Calculated properties

With r²SCAN, we obtain for substitutional Fe on the Si site in titanium disilicide (space group No. 63) (most stable of the symmetry-inequivalent sites, chemical-potential limits from the pure elements or the onset of spontaneous vacancies, other compounds neglected) (remark: not checked against measurements) a Fe impurity formation energy in the Ti-rich limit, referenced to bulk Fe of -0.25 eV and a Fe impurity formation energy in the Si-rich limit, referenced to bulk Fe of 0.46 eV.